Calculations on an isolated neutral V–Cr atom pair (lowest electronic state found, unrestricted calculation) with scalar-relativistic PBE0 (remark: unlike r2SCAN's) yield a Nα − Nβ at R = 0.35 Å of 1.
Calculations on an isolated pair of neutral Ni and Ta atoms (lowest electronic state found, spin-unrestricted) with scalar-relativistic r²SCAN yield a Nα − Nβ at R = 0.8 Å of 3, a Nα − Nβ at R = 0.9 Å of 3, a Nα − Nβ at R = 1 Å of 3, a Nα − Nβ at R = 1.1 Å of 3, a Nα − Nβ at R = 1.2 Å of 3 and a Nα − Nβ at R = 1.3 Å of 3.
With scalar-relativistic r²SCAN, we obtain for an isolated S⁰–S⁰ atom pair (lowest electronic state found, unrestricted calculation) (remark: spin-contaminated, so the true ground state's may differ) a Nα − Nβ at R = 0.4 Å of 0.00, a Nα − Nβ at R = 0.45 Å of 0.00, a Nα − Nβ at R = 0.5 Å of 0.00, a Nα − Nβ at R = 0.6 Å of 0.00 and a Nα − Nβ at R = 0.7 Å of 0.00.
With scalar-relativistic r²SCAN, we obtain for an isolated pair of neutral Pd and Xe atoms (lowest electronic state found, spin-unrestricted) a Nα − Nβ at R = 0.35 Å of 0.00, a Nα − Nβ at R = 0.4 Å of 0.00, a Nα − Nβ at R = 0.45 Å of 0.00, a Nα − Nβ at R = 0.5 Å of 2, a Nα − Nβ at R = 0.6 Å of 2 and a Nα − Nβ at R = 0.8 Å of 2.
Calculations on an isolated neutral Be–Rb atom pair (lowest electronic state found, unrestricted calculation) with scalar-relativistic Hartree-Fock (remark: unlike r2SCAN's) yield a Nα − Nβ at R = 0.9 Å of 3, a Nα − Nβ at R = 1 Å of 3 and a Nα − Nβ at R = 2 Å of 3.
Calculations on an isolated neutral Mg–Rh atom pair (lowest electronic state found, unrestricted calculation) with scalar-relativistic MP2 (remark: unlike r2SCAN's) yield a Nα − Nβ at R = 0.6 Å of 3.
With scalar-relativistic r²SCAN, we obtain for an isolated pair of neutral H and Cd atoms (lowest electronic state found, spin-unrestricted) a Nα − Nβ at R = 0.25 Å of 1, a Nα − Nβ at R = 0.3 Å of 1, a Nα − Nβ at R = 0.35 Å of 1, a Nα − Nβ at R = 0.4 Å of 1, a Nα − Nβ at R = 0.45 Å of 1 and a Nα − Nβ at R = 0.5 Å of 1.
Calculations on an isolated pair of neutral Mn and Os atoms (lowest electronic state found, spin-unrestricted) with scalar-relativistic r²SCAN (remark: spin-contaminated, so the true ground state's may differ) yield a Nα − Nβ at R = 2 Å of 3.
Calculations on an isolated neutral Mg–P atom pair (lowest electronic state found, unrestricted calculation) with scalar-relativistic CCSD(T) (remark: unlike r2SCAN's) yield a Nα − Nβ at R = 0.15 Å of 1.
Calculations on an isolated neutral Sn–Au atom pair (lowest electronic state found, unrestricted calculation) with scalar-relativistic ωB97M-V (remark: unlike r2SCAN's) yield a Nα − Nβ at R = 0.6 Å of 3 and a Nα − Nβ at R = 1.2 Å of 1.
With scalar-relativistic r²SCAN, we obtain for an isolated neutral Na–Cr atom pair (lowest electronic state found, unrestricted calculation) a Nα − Nβ at R = 0.15 Å of 3, a Nα − Nβ at R = 0.2 Å of 3, a Nα − Nβ at R = 0.25 Å of 3, a Nα − Nβ at R = 0.3 Å of 3, a Nα − Nβ at R = 0.35 Å of 3 and a Nα − Nβ at R = 0.4 Å of 1.
Calculations on an isolated Ti⁰–Ti⁰ atom pair (lowest electronic state found, unrestricted calculation) with scalar-relativistic Hartree-Fock (remark: unlike r2SCAN's) yield a Nα − Nβ at R = 1.8 Å of 0.00.
With scalar-relativistic r²SCAN, we obtain for an isolated neutral Y–Hg atom pair (lowest electronic state found, unrestricted calculation) (remark: spin-contaminated, so the true ground state's may differ) a Nα − Nβ at R = 2.6 Å of 1, a Nα − Nβ at R = 2.8 Å of 1 and a Nα − Nβ at R = 3 Å of 1.
Calculations on an isolated neutral He–Ba atom pair (lowest electronic state found, unrestricted calculation) with scalar-relativistic Hartree-Fock (remark: unlike r2SCAN's) yield a Nα − Nβ at R = 0.2 Å of 0.00, a Nα − Nβ at R = 0.25 Å of 0.00, a Nα − Nβ at R = 0.3 Å of 0.00, a Nα − Nβ at R = 0.7 Å of 0.00, a Nα − Nβ at R = 0.8 Å of 0.00 and a Nα − Nβ at R = 0.9 Å of 0.00.
With scalar-relativistic r²SCAN, we obtain for an isolated pair of neutral Ca and Se atoms (lowest electronic state found, spin-unrestricted) a Nα − Nβ at R = 0.6 Å of 2, a Nα − Nβ at R = 0.7 Å of 2, a Nα − Nβ at R = 0.8 Å of 2, a Nα − Nβ at R = 0.9 Å of 2, a Nα − Nβ at R = 1 Å of 2 and a Nα − Nβ at R = 1.1 Å of 2.
With scalar-relativistic r²SCAN, we obtain for an isolated neutral Cs–Tl atom pair (lowest electronic state found, unrestricted calculation) a Nα − Nβ at R = 1 Å of 2, a Nα − Nβ at R = 1.1 Å of 2, a Nα − Nβ at R = 1.2 Å of 2, a Nα − Nβ at R = 1.3 Å of 2, a Nα − Nβ at R = 1.4 Å of 2 and a Nα − Nβ at R = 1.5 Å of 2.